First-principles data

Crystal	Case	Theory	Remark	Result
amorphous-phase Ga$_2$O$_3$	12 O atoms (those within 4 Å of the defect) at an O vacancy (charge +2; the missing O was bonded to 4 Ga; nearest metals Ga at 2.1 Å, Ga at 2.2 Å, Ga at 2.3 Å, Ga at 2.4 Å and Ga at 3.3 Å)	DFT-r2SCAN	not checked against measurements; a learned potential made the glass; without the cell's charged background, about 0.2 eV higher per unit of positive charge	site-averaged initial-state O 1s CLBE shift relative to the same sites without the defect 0.33 eV
gas-phase addition Ta((CH3)3CN)(N(CH3)2)3 + BH3 → TaH(BH2NC(CH3)3)(N(CH3)2)3	-	transition-state theory with Eckart tunneling on ωB97M-V//ωB97X-D3(BJ)	not checked against measurements; in ωB97M-V at 300 °C it's limited by collisions, so only an upper bound; part of the path wasn't followed, so the barrier may be higher; overstated, as the saddle lies below the reactants; may be far slower at low pressure; the pair may be trapped as a complex	log10(k$_∞$/k$_{coll}$) at 100 °C 0.0; log10(k$_∞$/k$_{coll}$) at 200 °C 0.0; log10(k$_∞$/k$_{coll}$) at 300 °C 0.0; log10(k$_∞$/k$_{coll}$) at 400 °C 0.0
CH$_3$C(C)C(CH)CH$_3$* → CH$_3$C(C)C(C)CH$_3$* + H* on Ru(10$\bar{1}$1)	-	harmonic transition-state theory on r2SCAN+rVV10//rev-vdW-DF2	the same calculation in rev-vdW-DF2 missed its lab check on barriers	decadic logarithm of the forward rate coefficient in s⁻¹ at 200 °C 9.5; decadic logarithm of the forward rate coefficient in s⁻¹ at 300 °C 10.2; decadic logarithm of the forward rate coefficient in s⁻¹ at 400 °C 10.7; log10 k$_b$ (s⁻¹ per site, unit coverages) at 300 °C 3.9
isolated slab of 8 cation layers cleaved from bulk α-Al$_2$O$_3$ (corundum, R$\bar{3}$c) along the (01$\bar{1}$2) plane	indexed with a = 4.8 Å, b = 4.8 Å, c = 13.0 Å, coverage of 1 NH$_3$ per 24 Å² on each surface	one-shot HSE06 on r2SCAN+rVV10 orbitals and geometries	not checked against measurements; the lowest empty level may be a vacuum state; sensitive to the arrangement of H; the k-mesh can miss a band edge	mean electron affinity of the two faces 0.62 eV; calculated band gap E$_g$ (counting any surface states) 4.51 eV
GaSb	$\mathrm{Si_{i}}$	DD-RSH-CAM	-	nearest-neighbor Si-Ga distance (charge state +2) 2.74 angstrom; nearest-neighbor Si-Ga distance (charge state 0) 2.52 angstrom; nearest-neighbor Si-Ga distance (charge state -1) 2.35 angstrom
antipolar orthorhombic (Pbca) ZrO2 with Al on 3.12% of the cation sites, Ga on 3.12% of the cation sites and compensating vacancies on 1.56% of the O sites	stress-free, one quasi-random Zr30AlGaO63 cell	r2SCAN+rVV10	-	ECN of Al 4.9; mean bond length of aluminum atoms 1.903 angstrom; ECN of Zr 6.7; mean bond length of zirconium atoms 2.144 angstrom; ECN of Ga 5.0; mean bond length of gallium atoms 1.995 angstrom
an N vacancy near the interface of Si3N4 on the polar faces of Al0.25Ga0.75N	4.0 Å into the amorphous Si3N4 from interface 2, the N face, (000-1), of Al0.25Ga0.75N against Si3N4, at a site bonded to 3 Si	TASK	one site in one model; a metastable level in HSE06; the defect moves or rebonds away from this site; the same calculation in HSE06 missed its lab check	thermodynamic charge transition level ε(0/-1) referenced to the Al$_{0.25}$Ga$_{0.75}$N valence band maximum 2.29 eV
Zr-substituted perovskite BaTiO$_3$ (1 Zr on Ti sites per 8 formula units)	T = 0 K, single domain, constant-strain conditions, stress-free R3m geometry, pseudo-cubic c ≥ b ≥ a	DFT (LDA)	the same calculation in r2SCAN+rVV10 missed its lab check; the cell is polar, so this may be a frozen ferroelectric's response	lowest principal value of the static dielectric constant κ 39.4; intermediate principal static relative permittivity 64.0; largest principal zero-frequency dielectric constant 64.0
Y-doped wurtzite AlN with Y on 16.7% of cation sites	(0001) film, equibiaxial strain -3%, one SQS realization (Al$_{40}$Y$_8$N$_{48}$), single polarization domain	DFT-PBEsol	the same calculation in r2SCAN+rVV10 missed its lab check	effective thin-film piezoelectric coefficient d$_{33}$,f (substrate-clamped, along the surface normal) 3.68 pm/V
gas-phase reaction SiH3(GeH3) → SiH2 + GeH4	-	ωB97M(2)//ωB97M-V	the same calculation in ωB97M-V missed its lab check; the saddle lies below the separated products	Δ‡H at 298 K (one step) 206.8 kJ mol⁻¹
reaction TiCpNCl2* → TiCpCl2* + N* on N/Ti-terminated TiN(100)	-	r2SCAN+rVV10//rev-vdW-DF2	the same calculation in rev-vdW-DF2 missed its lab check; DFT didn't follow the whole path	activation energy (E$_a$) relative to the adsorbed reactant state 2.18 eV
W(110)/a-SiO$_2$/W(110) sandwich structure with 1.8 additional oxygen atoms per square nanometre	IF2	DFT-r2SCAN	one small model of the interface; the same calculation in HSE06 failed its lab check on electron barriers	valence band offset between the electrode Fermi level and the oxide VBM 3.79 eV
amorphous In-Ga-Zn oxide (In:Ga:Zn = 2:1:1)	In atom (bonded to 6 O at 2.11 to 2.30 Å), defect-free, quenched sample 4	LAK on r2SCAN geometries	such values missed their lab check, which had only other elements; a learned potential made the glass	¹¹⁵In NQCC (C_Q) 164 MHz
O_i in a-InGaZnO$_4$	at a site where it rests at charge 0 as a peroxide ion, with O bonded to In at 2.24 Å, In at 2.25 Å, In at 2.30 Å, and O bonded to Ga at 2.09 Å, Ga at 2.32 Å, Fermi level at the conduction band minimum, against ½O2	DFT-HSE06	a learned potential made the glass; not checked against measurements, and a related check on crystals missed; a single hole may be bound too weakly; one site in one model	defect formation energy, q = -1 0.20 eV
gaseous Fe(PF3)	name: (trifluorophosphine)iron	PBE0-D3(BJ)//ωB97X-D3(BJ)	the triplet is spin-contaminated, so the true gap may differ much; a ground state's spin is unsure	triplet energy relative to the quintet (without ZPE) 0.23 eV
H-covered AlN(0001)-2×2 with N adatoms	reaction In(CH3)3(g) + H* → In(CH3)2* + CH4(g) (exchange with a surface group; the molecule's C atom bonds to the surface group's H atom, and the rest of the molecule stays on the surface) at a surface N adatom, 1.00 nm² cell	transition-state theory on ωB97M-V//r2SCAN+rVV10	not checked against measurements; a higher saddle may lie on the way	log rate (base 10, s⁻¹ per free site) with the gas at 1 Torr as the initial state, at 1100 °C -1.5; log rate (base 10, s⁻¹ per free site) with the gas at 1 Torr as the initial state, at 1350 °C -1.1; log rate (base 10, s⁻¹ per free site) with the gas at 1 Torr as the initial state, at 1600 °C -0.8; base-10 logarithm of the rate constant (s⁻¹) at 1100 °C, with the adsorbed state as the initial state 7.0; base-10 logarithm of the rate constant (s⁻¹) at 1350 °C, with the adsorbed state as the initial state 7.8; base-10 logarithm of the rate constant (s⁻¹) at 1600 °C, with the adsorbed state as the initial state 8.5